{"compound": "AlSb", "space_group": "F4̄3m", "system": "electrons", "method": "r2SCAN + SOC", "Seebeck coefficient at 600 K (doping 1e+18 per cm³) [μV/K]": -619, "Seebeck coefficient at 600 K (doping 1e+19 per cm³) [μV/K]": -421, "Seebeck coefficient at 600 K (doping 1e+20 per cm³) [μV/K]": -232, "Seebeck coefficient at 600 K (doping 1e+21 per cm³) [μV/K]": -102}
{"compound": "SrAg₂GeS₄", "space_group": "I222", "system": "holes", "method": "HSE06 + SOC", "Seebeck coefficient at 600 K (doping 1e+18 per cm³) [μV/K]": 484, "Seebeck coefficient at 600 K (doping 1e+19 per cm³) [μV/K]": 288, "Seebeck coefficient at 600 K (doping 1e+20 per cm³) [μV/K]": 118}
{"compound": "Bi2Ge3Se6", "space_group": "R3m", "system": "electrons", "method": "r2SCAN + SOC", "remark": "The undoped crystal's own electrons and holes change the coefficient by 10 μV/K or more up to 10²¹ per cm³ at 300 K, up to 10²¹ at 600 K and up to 10²¹ at 900 K, and the second set's often at heavier doping and lower temperature too. Those values hang on the overlap, and on giving electrons and holes the same relaxation time. r2SCAN can close a real gap. HSE06 gives these bands no gap", "Seebeck coefficient at 600 K (doping 1e+18 per cm³) [μV/K]": -7, "Seebeck coefficient at 600 K (doping 1e+19 per cm³) [μV/K]": -7, "Seebeck coefficient at 600 K (doping 1e+20 per cm³) [μV/K]": -7, "Seebeck coefficient at 600 K (doping 1e+21 per cm³) [μV/K]": -14}
{"compound": "Ca2TeO5", "space_group": "C2/c", "system": "electrons", "method": "r2SCAN + SOC", "Seebeck coefficient at 600 K (doping 1e+18 per cm³) [μV/K]": -511, "Seebeck coefficient at 600 K (doping 1e+19 per cm³) [μV/K]": -315, "Seebeck coefficient at 600 K (doping 1e+20 per cm³) [μV/K]": -139, "Seebeck coefficient at 600 K (doping 1e+21 per cm³) [μV/K]": -40}
{"compound": "spinel Y₂MgSe₄", "system": "electrons", "method": "r2SCAN + SOC", "Seebeck coefficient at 600 K (doping 1e+18 per cm³) [μV/K]": -466, "Seebeck coefficient at 600 K (doping 1e+19 per cm³) [μV/K]": -272, "Seebeck coefficient at 600 K (doping 1e+20 per cm³) [μV/K]": -109}
{"compound": "RhSn", "space_group": "P2₁3", "system": "holes", "method": "r2SCAN + SOC", "remark": "The undoped crystal's own electrons and holes change the coefficient by 10 μV/K or more up to 10²¹ per cm³ at 300 K, up to 10²¹ at 600 K and up to 10²¹ at 900 K, and the second set's often at heavier doping and lower temperature too. Those values hang on the overlap, and on giving electrons and holes the same relaxation time. HSE06 gives these bands no gap", "Seebeck coefficient at 600 K (doping 1e+18 per cm³) [μV/K]": 39, "Seebeck coefficient at 600 K (doping 1e+19 per cm³) [μV/K]": 39, "Seebeck coefficient at 600 K (doping 1e+20 per cm³) [μV/K]": 41, "Seebeck coefficient at 600 K (doping 1e+21 per cm³) [μV/K]": 49}
{"compound": "ZnIn₂Te₂S₂", "space_group": "P1", "system": "holes", "method": "HSE06 + SOC", "Seebeck coefficient at 600 K (doping 1e+18 per cm³) [μV/K]": 558, "Seebeck coefficient at 600 K (doping 1e+19 per cm³) [μV/K]": 362, "Seebeck coefficient at 600 K (doping 1e+20 per cm³) [μV/K]": 183, "Seebeck coefficient at 600 K (doping 1e+21 per cm³) [μV/K]": 68}
{"compound": "BaYAgTe₃", "space_group": "Cmcm", "system": "electrons", "method": "HSE06 + SOC", "Seebeck coefficient at 600 K (doping 1e+18 per cm³) [μV/K]": -522, "Seebeck coefficient at 600 K (doping 1e+19 per cm³) [μV/K]": -326, "Seebeck coefficient at 600 K (doping 1e+20 per cm³) [μV/K]": -147, "Seebeck coefficient at 600 K (doping 1e+21 per cm³) [μV/K]": -42}
{"compound": "In3VO7", "space_group": "Cmcm", "system": "holes", "method": "HSE06 + SOC", "Seebeck coefficient at 600 K (doping 1e+18 per cm³) [μV/K]": 764, "Seebeck coefficient at 600 K (doping 1e+19 per cm³) [μV/K]": 566, "Seebeck coefficient at 600 K (doping 1e+20 per cm³) [μV/K]": 370, "Seebeck coefficient at 600 K (doping 1e+21 per cm³) [μV/K]": 192}
{"compound": "Sr₂SnF₈", "space_group": "C2/m", "system": "holes", "method": "HSE06 + SOC", "Seebeck coefficient at 600 K (doping 1e+18 per cm³) [μV/K]": 769, "Seebeck coefficient at 600 K (doping 1e+19 per cm³) [μV/K]": 570, "Seebeck coefficient at 600 K (doping 1e+20 per cm³) [μV/K]": 372, "Seebeck coefficient at 600 K (doping 1e+21 per cm³) [μV/K]": 170}
{"compound": "Ruddlesden-Popper Sr2SnO4", "space_group": "I4/mmm", "system": "holes", "method": "HSE06 + SOC", "Seebeck coefficient at 600 K (doping 1e+18 per cm³) [μV/K]": 721, "Seebeck coefficient at 600 K (doping 1e+19 per cm³) [μV/K]": 523, "Seebeck coefficient at 600 K (doping 1e+20 per cm³) [μV/K]": 326, "Seebeck coefficient at 600 K (doping 1e+21 per cm³) [μV/K]": 138}
{"compound": "Na₂Ga₂GeS₆", "space_group": "Fdd2", "system": "electrons", "method": "r2SCAN + SOC", "Seebeck coefficient at 600 K (doping 1e+18 per cm³) [μV/K]": -656, "Seebeck coefficient at 600 K (doping 1e+19 per cm³) [μV/K]": -458, "Seebeck coefficient at 600 K (doping 1e+20 per cm³) [μV/K]": -263, "Seebeck coefficient at 600 K (doping 1e+21 per cm³) [μV/K]": -80}
{"compound": "AuAsS", "space_group": "Pca2₁", "system": "holes", "method": "r2SCAN + SOC", "remark": "The undoped crystal's own electrons and holes change the coefficient by 10 μV/K or more up to 10¹⁸ per cm³ at 600 K and up to 10¹⁹ at 900 K, and the second set's often at heavier doping and lower temperature too. Those values hang on the gap, and on giving electrons and holes the same relaxation time. r2SCAN usually makes a gap too narrow. HSE06 gives these bands a gap of 0.84 eV", "Seebeck coefficient at 600 K (doping 1e+18 per cm³) [μV/K]": 386, "Seebeck coefficient at 600 K (doping 1e+19 per cm³) [μV/K]": 439, "Seebeck coefficient at 600 K (doping 1e+20 per cm³) [μV/K]": 250, "Seebeck coefficient at 600 K (doping 1e+21 per cm³) [μV/K]": 80}
{"compound": "BaNiO3-type BaTiS₃", "system": "electrons", "method": "HSE06 + SOC", "Seebeck coefficient at 600 K (doping 1e+18 per cm³) [μV/K]": -77, "Seebeck coefficient at 600 K (doping 1e+19 per cm³) [μV/K]": -164, "Seebeck coefficient at 600 K (doping 1e+20 per cm³) [μV/K]": -108}
{"compound": "BaMgO2", "space_group": "P4/nmm", "system": "holes", "method": "r2SCAN + SOC", "Seebeck coefficient at 600 K (doping 1e+18 per cm³) [μV/K]": 830, "Seebeck coefficient at 600 K (doping 1e+19 per cm³) [μV/K]": 631, "Seebeck coefficient at 600 K (doping 1e+20 per cm³) [μV/K]": 433, "Seebeck coefficient at 600 K (doping 1e+21 per cm³) [μV/K]": 234}
{"compound": "half-Heusler NbRhSn", "system": "holes", "method": "r2SCAN + SOC", "remark": "The undoped crystal's own electrons and holes change the coefficient by 10 μV/K or more up to 10¹⁹ per cm³ at 900 K, and the second set's often at heavier doping and lower temperature too. Those values hang on the gap, and on giving electrons and holes the same relaxation time. HSE06 gives these bands a gap of 1.28 eV", "Seebeck coefficient at 600 K (doping 1e+18 per cm³) [μV/K]": 726, "Seebeck coefficient at 600 K (doping 1e+19 per cm³) [μV/K]": 532, "Seebeck coefficient at 600 K (doping 1e+20 per cm³) [μV/K]": 342, "Seebeck coefficient at 600 K (doping 1e+21 per cm³) [μV/K]": 192}
{"compound": "Sc₂SiO₅", "space_group": "I4₁/amd", "system": "holes", "method": "r2SCAN + SOC", "Seebeck coefficient at 600 K (doping 1e+18 per cm³) [μV/K]": 802, "Seebeck coefficient at 600 K (doping 1e+19 per cm³) [μV/K]": 604, "Seebeck coefficient at 600 K (doping 1e+20 per cm³) [μV/K]": 406, "Seebeck coefficient at 600 K (doping 1e+21 per cm³) [μV/K]": 215}
{"compound": "RbBrF6", "space_group": "R-3m", "system": "electrons", "method": "r2SCAN + SOC", "remark": "The electrons are so heavy that they may hop rather than move in bands, which the calculation assumes", "Seebeck coefficient at 600 K (doping 1e+18 per cm³) [μV/K]": -818, "Seebeck coefficient at 600 K (doping 1e+19 per cm³) [μV/K]": -619, "Seebeck coefficient at 600 K (doping 1e+20 per cm³) [μV/K]": -421, "Seebeck coefficient at 600 K (doping 1e+21 per cm³) [μV/K]": -220}
{"compound": "MgB₄", "space_group": "Pnma", "system": "electrons", "method": "HSE06 + SOC", "Seebeck coefficient at 600 K (doping 1e+18 per cm³) [μV/K]": -633, "Seebeck coefficient at 600 K (doping 1e+19 per cm³) [μV/K]": -452, "Seebeck coefficient at 600 K (doping 1e+20 per cm³) [μV/K]": -257, "Seebeck coefficient at 600 K (doping 1e+21 per cm³) [μV/K]": -86}
{"compound": "BaZr(AsO₄)₂", "space_group": "C2/m", "system": "holes", "method": "r2SCAN + SOC", "Seebeck coefficient at 600 K (doping 1e+18 per cm³) [μV/K]": 794, "Seebeck coefficient at 600 K (doping 1e+19 per cm³) [μV/K]": 596, "Seebeck coefficient at 600 K (doping 1e+20 per cm³) [μV/K]": 398, "Seebeck coefficient at 600 K (doping 1e+21 per cm³) [μV/K]": 202}
{"compound": "MgSn(BO₃)₂", "space_group": "R3̄", "system": "holes", "method": "HSE06 + SOC", "Seebeck coefficient at 600 K (doping 1e+18 per cm³) [μV/K]": 875, "Seebeck coefficient at 600 K (doping 1e+19 per cm³) [μV/K]": 677, "Seebeck coefficient at 600 K (doping 1e+20 per cm³) [μV/K]": 478, "Seebeck coefficient at 600 K (doping 1e+21 per cm³) [μV/K]": 280}
{"compound": "YMoN3", "space_group": "Ama2", "system": "holes", "method": "HSE06 + SOC", "Seebeck coefficient at 600 K (doping 1e+18 per cm³) [μV/K]": 749, "Seebeck coefficient at 600 K (doping 1e+19 per cm³) [μV/K]": 551, "Seebeck coefficient at 600 K (doping 1e+20 per cm³) [μV/K]": 354, "Seebeck coefficient at 600 K (doping 1e+21 per cm³) [μV/K]": 163}
{"compound": "Tl2HgSiSe4", "space_group": "I-42m", "system": "electrons", "method": "HSE06 + SOC", "Seebeck coefficient at 600 K (doping 1e+18 per cm³) [μV/K]": -521, "Seebeck coefficient at 600 K (doping 1e+19 per cm³) [μV/K]": -326, "Seebeck coefficient at 600 K (doping 1e+20 per cm³) [μV/K]": -153}
{"compound": "HfTi₂Ni₄Sb₄", "space_group": "I4̄2m", "system": "holes", "method": "r2SCAN + SOC", "remark": "The undoped crystal's own electrons and holes change the coefficient by 10 μV/K or more up to 10¹⁸ per cm³ at 600 K and up to 10¹⁹ at 900 K, and the second set's often at heavier doping and lower temperature too. Those values, of which some even have their sign reversed, hang on the gap, and on giving electrons and holes the same relaxation time. HSE06 gives these bands a gap of 0.88 eV", "Seebeck coefficient at 600 K (doping 1e+18 per cm³) [μV/K]": 662, "Seebeck coefficient at 600 K (doping 1e+19 per cm³) [μV/K]": 581, "Seebeck coefficient at 600 K (doping 1e+20 per cm³) [μV/K]": 384, "Seebeck coefficient at 600 K (doping 1e+21 per cm³) [μV/K]": 192}
{"compound": "Ga₂AlTe₃", "space_group": "C2/m", "system": "electrons", "method": "r2SCAN + SOC", "Seebeck coefficient at 600 K (doping 1e+18 per cm³) [μV/K]": -636, "Seebeck coefficient at 600 K (doping 1e+19 per cm³) [μV/K]": -438, "Seebeck coefficient at 600 K (doping 1e+20 per cm³) [μV/K]": -247, "Seebeck coefficient at 600 K (doping 1e+21 per cm³) [μV/K]": -100}
{"compound": "ZnGa2O4", "space_group": "Imma", "system": "holes", "method": "HSE06 + SOC", "Seebeck coefficient at 600 K (doping 1e+18 per cm³) [μV/K]": 787, "Seebeck coefficient at 600 K (doping 1e+19 per cm³) [μV/K]": 589, "Seebeck coefficient at 600 K (doping 1e+20 per cm³) [μV/K]": 390, "Seebeck coefficient at 600 K (doping 1e+21 per cm³) [μV/K]": 189}
{"compound": "Sr(HSeO3)2", "space_group": "P-1", "system": "holes", "method": "r2SCAN + SOC", "Seebeck coefficient at 600 K (doping 1e+18 per cm³) [μV/K]": 722, "Seebeck coefficient at 600 K (doping 1e+19 per cm³) [μV/K]": 524, "Seebeck coefficient at 600 K (doping 1e+20 per cm³) [μV/K]": 327, "Seebeck coefficient at 600 K (doping 1e+21 per cm³) [μV/K]": 142}
{"compound": "NaBa₄CuO₄(CO₃)₂", "space_group": "I4̄2m", "system": "electrons", "method": "r2SCAN + SOC", "Seebeck coefficient at 600 K (doping 1e+18 per cm³) [μV/K]": -646, "Seebeck coefficient at 600 K (doping 1e+19 per cm³) [μV/K]": -447, "Seebeck coefficient at 600 K (doping 1e+20 per cm³) [μV/K]": -249, "Seebeck coefficient at 600 K (doping 1e+21 per cm³) [μV/K]": -64}
{"compound": "Au₃P₁₁", "space_group": "Cm", "system": "holes", "method": "HSE06 + SOC", "Seebeck coefficient at 600 K (doping 1e+18 per cm³) [μV/K]": 444, "Seebeck coefficient at 600 K (doping 1e+19 per cm³) [μV/K]": 251, "Seebeck coefficient at 600 K (doping 1e+20 per cm³) [μV/K]": 97}
{"compound": "Zn₂InO₂(PO₄)", "space_group": "C2/c", "system": "holes", "method": "HSE06 + SOC", "Seebeck coefficient at 600 K (doping 1e+18 per cm³) [μV/K]": 789, "Seebeck coefficient at 600 K (doping 1e+19 per cm³) [μV/K]": 591, "Seebeck coefficient at 600 K (doping 1e+20 per cm³) [μV/K]": 394, "Seebeck coefficient at 600 K (doping 1e+21 per cm³) [μV/K]": 201}
{"compound": "CsNa₂Cl₃·2H₂O", "space_group": "C2/c", "system": "holes", "method": "r2SCAN + SOC", "Seebeck coefficient at 600 K (doping 1e+18 per cm³) [μV/K]": 762, "Seebeck coefficient at 600 K (doping 1e+19 per cm³) [μV/K]": 563, "Seebeck coefficient at 600 K (doping 1e+20 per cm³) [μV/K]": 364, "Seebeck coefficient at 600 K (doping 1e+21 per cm³) [μV/K]": 156}
{"compound": "SiS2-type BeI₂", "system": "electrons", "method": "HSE06 + SOC", "Seebeck coefficient at 600 K (doping 1e+18 per cm³) [μV/K]": -614, "Seebeck coefficient at 600 K (doping 1e+19 per cm³) [μV/K]": -416, "Seebeck coefficient at 600 K (doping 1e+20 per cm³) [μV/K]": -223, "Seebeck coefficient at 600 K (doping 1e+21 per cm³) [μV/K]": -75}